Within DFT-r2SCAN, KCN (space group Cc) is found to have an elastic tensor component C44 of 15.4 GPa, an elastic tensor component C55 of 4.9 GPa, an elastic tensor component C66 of 2.3 GPa, an elastic tensor component C15 of -1.1 GPa, an elastic tensor component C25 of 3.5 GPa and an elastic tensor component C35 of 2.8 GPa.
Ba₈Al (space group I4/mmm) was studied in DFT-r2SCAN, where its elastic tensor component C11 equals 10.8 GPa, its elastic tensor component C12 equals 7.7 GPa, its elastic tensor component C13 equals 6.9 GPa, its elastic tensor component C33 equals 18.9 GPa, its elastic tensor component C44 equals 9.5 GPa and its elastic tensor component C66 equals 8.4 GPa.
GeNb₂O₆ (space group Cc) was studied in DFT-r2SCAN, where its elastic tensor component C46 equals 9.8 GPa.
Within DFT-r2SCAN, Ba₂Pt₇Al₁₂ (space group P6̄) is found to have an elastic tensor component C11 of 162 GPa, an elastic tensor component C12 of 78.1 GPa, an elastic tensor component C13 of 92.8 GPa, an elastic tensor component C33 of 196 GPa and an elastic tensor component C44 of 47.4 GPa.
Within DFT-r2SCAN, K₂Be(SO₄)₂·2H₂O (space group P2₁/c) is found to have an elastic tensor component C11 of 48.2 GPa, an elastic tensor component C12 of 24.0 GPa, an elastic tensor component C13 of 12.3 GPa, an elastic tensor component C22 of 57.8 GPa, an elastic tensor component C23 of 13.7 GPa and an elastic tensor component C33 of 65.0 GPa.
Within DFT-r2SCAN, FeZn₂ (space group I4₁/amd) is found to have an elastic tensor component C11 of 157 GPa, an elastic tensor component C12 of 94.3 GPa, an elastic tensor component C13 of 119 GPa, an elastic tensor component C33 of 139 GPa, an elastic tensor component C44 of 87.8 GPa and an elastic tensor component C66 of 67.1 GPa.
Within DFT-r2SCAN, Ni7AlP2 (space group I4/mmm) is found to have an elastic tensor component C11 of 307 GPa, an elastic tensor component C12 of 148 GPa, an elastic tensor component C13 of 155 GPa, an elastic tensor component C33 of 301 GPa, an elastic tensor component C44 of 108 GPa and an elastic tensor component C66 of 83.2 GPa.
Within DFT-r2SCAN, Nb₅Se₂S₂ (space group C2/m) is found to have an elastic tensor component C44 of 80.0 GPa, an elastic tensor component C55 of 39.4 GPa, an elastic tensor component C66 of 81.0 GPa, an elastic tensor component C15 of -13.0 GPa, an elastic tensor component C25 of -1.9 GPa and an elastic tensor component C35 of 31.1 GPa.
ordered Ba₀.₇₅Sr₀.₂₅Si₂O₂N₂ (space group P1) was studied in DFT-r2SCAN, where its elastic tensor component C44 equals 40.8 GPa, its elastic tensor component C55 equals 18.1 GPa, its elastic tensor component C66 equals 105 GPa, its elastic tensor component C14 equals 2.2 GPa, its elastic tensor component C15 equals -14.5 GPa and its elastic tensor component C16 equals -0.5 GPa.
Within DFT-r2SCAN, YPd4Au3O12 (space group Im-3) is found to have an elastic tensor component C11 of 255 GPa, an elastic tensor component C12 of 182 GPa and an elastic tensor component C44 of 64.3 GPa.
ordered Ta₁.₅Nb₀.₅CAs (space group P3m1) was studied in DFT-r2SCAN, where its elastic tensor component C11 equals 365 GPa, its elastic tensor component C12 equals 126 GPa, its elastic tensor component C13 equals 169 GPa, its elastic tensor component C33 equals 400 GPa, its elastic tensor component C44 equals 179 GPa and its elastic tensor component C14 equals 0.3 GPa.
Within r2SCAN+rVV10, C₃H₁₂Li₂N₆O₇S (space group C2/c) is found to have an elastic tensor component C46 of -1.0 GPa.